indium substituting for hafnium near the interface of amorphous HfO₂ on amorphous In₃GaZn₂O₈, site 2.1 Å deep on the a-HfO₂ side of interface 1, coordinated by 8 O, E_F = E_VBM(a-In₃GaZn₂O₈), μ_In from tetragonal In and μ_Hf from hcp Hf / DFT (r2SCAN) (remark: one site in one model; not checked against measurements) / formation energy of the +1 charge state: 7.62 eV / formation energy of the 0 charge state: 7.78 eV / formation energy of the -1 charge state: 7.70 eV
Ni(dmap)2 adsorbed on Al-terminated Ni2Al3(10-11), dmap: 1-dimethylamino-2-propoxide / r2SCAN+rVV10//rev-vdW-DF2 (remark: the same calculation in rev-vdW-DF2 missed its lab check) / ΔE_ads (negative for stable adsorption): -5.49 eV / ΔE_f (vs. Ni(s), CH₄(g), H₂O(g), NH₃(g), H₂(g)): 5.33 eV
tetragonal rutile SnO₂, N_O–In_Sn pair, charge +3, C1 symmetry, local vibrational mode: the 2nd highest of 2 found about its light atoms, an asymmetric O-N-O stretch / DFT (r2SCAN) (remark: its lab check passed, but had no case like this) / ω_harm: 861 cm-1 / harmonic wavenumber after ¹⁴N → ¹⁵N isotopic substitution at the defect N atom: 846 cm-1 / harmonic LVM frequency with one ¹⁶O located 1.38 Å from the defect N replaced by ¹⁸O: 851 cm-1
hydroxylated monoclinic HfO2(-111), with 2.3 terminal OH, 2.3 bridging OH and 2.3 H2O per nm², surface Hf atom (bonded to 6 O, and to O of the adsorbate; 2.0 Å below the adsorbate-free surface's top heavy atom) beside adsorbed atomic O, coverage 0.76 per nm² / r2SCAN ΔSCF on r2SCAN+rVV10 geometries (remark: its lab check passed, but had no case like this; its calibration, in a metal, may not carry over; less sure for a transition metal in a compound) / binding energy E_b of the hafnium 4f7/2 level with respect to the vacuum level of the surface without adsorbates (calibrated to one measured line): 20.91 eV
model 2 of an amorphous SiO₂ film on amorphous InGaZnO₄, In atom (bonded to 6 O at 2.05 to 2.33 Å; 4.0 Å from the defect's centre; 1.7 Å into the amorphous InGaZnO4 from the interface) at N on O's site with added H (charge +5; spin moment 1 μB; 0.9 Å into the amorphous InGaZnO4 from the interface) in a stack / HSE06 ΔSCF (remark: atoms' shifts narrowly missed their lab check; one small model of the interface; the mean of any spin-split line; includes a wider rearrangement of the stack; an unsure alignment; atoms move off their sites) / change in the same atom's In 3d binding energy on introducing the defect: 1.25 eV
H₂O₂* → OOH* + H* on EtCp-precovered Mo(110) (2.3 EtCp/nm²), A = 1.75 nm² / harmonic transition-state theory on rev-vdW-DF2 (remark: this method missed its lab check on clean surfaces' barriers; any barrier to entering the layer is left out; only an estimate, as no saddle converged; may be too fast, as any rise to the separated fragments isn't counted) / log10 of the reactive sticking coefficient at 300 °C, neglecting site blocking by the layer: 0.0
gas-phase oxidative addition Ru(cymene) + CH3OH → RuH(cymene)(CH3O), cymene: p-cymene / ωB97X-D3(BJ) / Hirshfeld charge on Ru in the product: 0.35 e
AlSb, Pd_Al, Δμ_i = 0 for all elements, relative to the elemental phases / hybrid DFT (HSE06) (remark: a hybrid suits this metal reservoir poorly; not checked against measurements) / formation energy at the VBM for charge state -3: 4.96 eV
CF dissociation (CF* → C* + F*) on Ru(0001) with atomic oxygen preadsorbed at 3.9 nm⁻², A = 1.02 nm² / harmonic transition-state theory on r2SCAN+rVV10//rev-vdW-DF2 (remark: the same calculation in rev-vdW-DF2 missed its lab check on clean surfaces' barriers) / log10 of the forward rate coefficient in s⁻¹ at 200 °C: 1.0 / log10 of the forward rate coefficient in s⁻¹ at 300 °C: 3.1 / log10 of the forward rate coefficient in s⁻¹ at 400 °C: 4.6 / base-10 logarithm of the per-site reverse rate constant in s⁻¹ at 300 °C and unit coverages: 0.5
ZnO, Te_O, charge +1, spin 1/2, about C1 symmetry, nucleus: Zn with 3 O at 1.93 to 1.94 Å and 1 Te at 2.53 Å, 2.53 Å from the atom with the most spin / PBEsol on HSE06 geometries (remark: the isotropic part lacks core polarization) / ⁶⁷Zn isotropic hyperfine interaction A_iso: -5.70 MHz / ⁶⁷Zn anisotropic hyperfine constant b (A∥ = a + 2b): 3.31 MHz
NbN in P6̄m2, Beᵢ / DFT (r2SCAN) (remark: not checked against measurements) / heat of solution of Be from bulk beryllium: 2.15 eV
reaction Ti(CH3)2Cp2* → Ti(CH2)(CH3)Cp2* + H* on Si-terminated C54-TiSi2(111) precovered with 5.5 I per nm², A = 1.82 nm² / optB88-vdW//rev-vdW-DF2 (remark: the same calculation in rev-vdW-DF2 missed its lab check on clean surfaces' barriers; the surface itself rearranges; the layer rearranges into a higher form than its reference, and a lower one may exist) / forward barrier E_a,fwd, referenced to the adsorbed reactant: 1.50 eV
one Ag adatom on the Ta(110) surface biaxially compressed by 1.5% / r2SCAN+rVV10 (remark: not checked against measurements) / adatom migration barrier for hopping in the most favorable direction: 0.273 eV
ZnSe, As_Zn, q = +1, defect density 1×10²⁰ cm⁻³, without phonon-carrier scattering / r2SCAN + T-matrix and Boltzmann transport (remark: this method missed its lab check on dopants that give free carriers; the defect's scattering is probably a little low) / decrease in the lattice contribution to the thermal conductivity at 300 K: 40 % / 1/κ_defective − 1/κ_pristine at 300 K: 37 m K/kW
gaseous CH3CHFCH3, name: 2-fluoropropane / G0W0@ωB97X-D3(BJ)//ωB97X-D3(BJ) (remark: not checked against measurements) / negative of the energy of occupied level 10 relative to vacuum, counted from the highest, degenerate levels grouped: 20.3 eV / negative of the energy of occupied level 11 relative to vacuum, counted from the highest, degenerate levels grouped: 23.1 eV / negative of the energy of occupied level 12 relative to vacuum, counted from the highest, degenerate levels grouped: 25.5 eV / negative of the energy of occupied level 13 relative to vacuum, counted from the highest, degenerate levels grouped: 36.9 eV
the aqueous equilibrium [WO2(C2H4NO2)(OH)2]⁻ + C2H5NO2 ⇌ [WO3(C2H4NO2)(C2H5NO2)]⁻ + H2O, ligand, in any protonation state: glycinate / ωB97M-V/SMD//B3LYP-D4 with 12 explicit outer waters (remark: not checked against measurements, and ωB97M-V/SMD's mean absolute error on binding constants is 2.5 log units) / log_10 K (25 °C): -0.1 / Δ_rG⦵(25 °C): 0.6 kJ/mol
amorphous ternary oxide containing indium and zinc in a mole ratio of 1 to 5, Zn atom (bonded to 4 O; 3.35 Å from the defect) at an O vacancy holding two H (charge +2; as one H on metal and a hydroxyl; the missing O was bonded to 2 In and 2 Zn; nearest metals Zn at 1.8 Å, In at 2.4 Å, In at 2.4 Å, Zn at 2.8 Å and Zn at 3.6 Å) / LAK on r2SCAN geometries (remark: such values missed their lab check; a learned potential made the glass) / nuclear quadrupole coupling constant C_Q of ⁶⁷Zn: -22.0 MHz
HfSi2 in Cmcm, free-standing 1.7 nm thick (010) film, 11 atomic layers, both faces Si-terminated and cut 2.10 Å above the next Hf layer / DFT (r2SCAN) (remark: not checked against measurements) / per-atom excess energy E_exc vs. bulk (0 K, extra atoms vs. diamond Si): 0.235 eV/atom / surface energy per nominal area at 0 K (excess atoms referenced to diamond-cubic Si): 1.98 J m-2
V_O defect in the vicinity of the interface between a-Al₂O₃ and the (112̄0) surface of ZnO, 5.3 Å into the amorphous Al2O3 from interface 1, total charge 0, reaction: the O vacancy + H2 → 2 H on its cations / RPBE + transition-state theory with a kT/h prefactor (remark: one path at one site in one model; not checked against measurements) / log10 of the ZPE-corrected forward rate constant in s⁻¹ at 125 °C: 4.6 / log10 of the ZPE-corrected forward rate constant in s⁻¹ at 400 °C: 8.2 / log10(k_reverse [s⁻¹]) at 125 °C, incl. ZPE: -7.9 / log10(k_reverse [s⁻¹]) at 400 °C, incl. ZPE: 0.9
hydroxylated α-Al2O3(0001), with 15.3 bridging OH per nm², band of the Al-O stretch of OH bonded to two Al (mixed with the bend of OH bonded to two Al; 3 modes per cell) at the reacting site after the step O-H* + O-MoF5* → (O)2MoF4* + HF (earlier: MoF6 binds at O-H and loses F as HF), 1.4 nm² cell / r2SCAN+rVV10 (remark: not checked against measurements; the product may have lower forms; less sure, as it couples to atoms that were held) / infrared band strength per cell for out-of-plane polarisation: 31 km/mol
zircon (ZrSiO₄), Y_Zr–Al_Si pair, Q = -1, S = 1/2, point group ~Cs / PBEsol on HSE06 geometries / integrated spin density summed over all Al sites: -0.01 electrons / integrated spin density summed over all O sites: 1.03 electrons / integrated spin density summed over all Si sites: 0.00 electrons / integrated spin density summed over all Y sites: 0.00 electrons / integrated spin density summed over all Zr sites: -0.02 electrons
gas-phase ligand-exchange reaction GaH(C₂H₅)₂ + SiH₄ → GaH₂(C₂H₅) + SiH₃CH₂CH₃ / ωB97X-D3(BJ) / activation entropy at 298 K and 1 bar relative to the separated reactants on the singlet surface: -170.2 J/(mol K) / ΔZPVE from the separated reactants to the singlet TS: 13.4 kJ/mol
Si₂₈B₂₄N₅₄C₈H₁₀ model of amorphous SiBCN with 8 at.% hydrogen, reaction Si-N + CH3OH → Si-OCH3 + H-N of one molecule with one Si-N bond, for one representative 1.75 Å Si–N bond, attacked Si coordinated by 4 N, leaving N by 3 Si, at 99° and 125° to the breaking bond / PBE0-D3(BJ) on r2SCAN+rVV10 geometries (remark: not checked against measurements; the glass is a bond-switching model; this glass's gap and easiest reactions may be those of defects) / pre-reaction complex (PRC) formation energy from the free gas molecule and the empty glass host: -0.91 eV
Zn and Zr co-doped wurtzite AlN (8.33% and 8.33% of cation sites, respectively), (0001) film with ε_xx = ε_yy = +1% in the film plane, one Al₄₀Zn₄Zr₄N₄₈ SQS supercell, all dipoles reversed together via the layered hexagonal structure / HSE06 on r2SCAN+rVV10 geometries (remark: not checked against measurements) / polarisation switching barrier: 288.8 meV per formula unit
amorphous ternary oxide containing indium and gallium in a mole ratio of 1 to 1, In atom (bonded to 6 O; to 5 O without the defect; 2.46 Å from the defect) at interstitial H (charge +1; as a hydroxyl; nearest metals In at 2.5 Å, In at 2.6 Å, In at 2.7 Å, Ga at 2.8 Å and Ga at 2.8 Å) / HSE06 on r2SCAN geometries (remark: such values missed their lab check, which had only other elements; a learned potential made the glass; includes a lasting rearrangement of the glass; the sign means little, as η is near 1) / ¹¹⁵In NMR quadrupolar coupling parameter C_Q: -203 MHz
amorphous In-Ga oxide (In:Ga = 1:2), O atom (neighbours Ga at 1.86 Å (which has 6 O), Ga at 1.96 Å (6 O), In at 2.10 Å (6 O), Ga at 2.16 Å (5 O)), defect-free, quenched sample 1, 1 eV broadening, energy scale calibrated to ZnO's measured peak / r2SCAN with half a core hole (remark: not checked against measurements; a learned potential made the glass) / O K-edge absorption cross section at the 1st of 3 peaks: 0.87 Mb / σ_abs at O K-edge peak 2 of 3: 1.09 Mb / O K-edge XANES intensity at the top of peak 3 of 3 (as a cross section): 0.97 Mb
gaseous TaCl3(OEt), name: trichloro(ethoxo)tantalum / binary-encounter-Bethe (BEB) theory on G0W0 levels//ωB97X-D3(BJ) (remark: not checked against measurements) / σ_ion (total, electron impact, 8 eV): 0.108 Å² / σ_ion (total, electron impact, 10 eV): 0.357 Å² / σ_ion (total, electron impact, 12 eV): 0.711 Å² / σ_ion (total, electron impact, 15 eV): 3.31 Å² / σ_ion (total, electron impact, 20 eV): 8.54 Å² / σ_ion (total, electron impact, 30 eV): 15.6 Å²
formation of 2 N* from surface-bound N₂ on the (211) facet of Ir with NH already adsorbed at an areal density of 9.1 nm⁻², A = 1.09 nm² / harmonic transition-state theory on RPBE//rev-vdW-DF2 (remark: the layer rearranges into a higher form than its reference, and a lower one may exist; the barrier may be too high, as the path starts above the reactants' lowest state; the reactant is unbound in this method, so this means little) / log10 of the forward rate coefficient in s⁻¹ at 200 °C: -20.3 / log10 of the forward rate coefficient in s⁻¹ at 300 °C: -14.7 / log10 of the forward rate coefficient in s⁻¹ at 400 °C: -10.8
a-InGaZnO₄ surface at a coverage of 6.9 OH/nm², band of the O-H stretch of OH bonded to Ga and In (2 modes per cell) at the reacting site before the step O-H* + AlMe3 → O-AlMe2* + CH4, simulation cell of 1.2 nm² / rev-vdW-DF2 (remark: such values missed their lab check in r2SCAN+rVV10; one small patch, and a learned potential made the glass) / harmonic band position averaged over modes with intensities as weights: 3656 cm-1
SiO₂/GaN (polar faces), N atom (bonded to 4 Ga at 1.89 to 2.01 Å; 2.8 Å from the defect's centre; 1.4 Å into the GaN from the interface at the Ga face (0001) of GaN) at an O vacancy with added F (charge 0; spin moment 1 μB; 1.0 Å into the amorphous SiO2 from the interface at the Ga face (0001) of GaN) in a stack / r2SCAN ΔSCF on HSE06 geometries (remark: atoms' shifts narrowly missed their lab check; one small model of the interface; the mean of any spin-split line) / change in the same atom's N 1s binding energy on introducing the defect: 0.18 eV
MgO, Na_Mg–B_Mg pair, charge +1, spin 1/2, about C1 symmetry, nucleus: Mg with 6 O at 2.02 to 2.12 Å, 2.11 Å from the atom with the most spin / PBEsol on HSE06 geometries (remark: the sign means little, as η is near 1) / e²qQ/h for ²⁵Mg: 0.53 MHz
(V_O + 2H) defect near the interface of Al₂O₃ with the GaN(0001) substrate, 1.1 Å deep in a-Al₂O₃ on Ga-face GaN (0001), interface 1 / DFT (r2SCAN) (remark: one site in one model; includes a wider rearrangement of the stack; a lower structure may be missing; the passivant doesn't stay bonded at the defect; not checked against measurements) / binding energy vs. 2 free H atoms (bound if > 0), Fermi energy at the valence-band maximum of GaN: 5.58 eV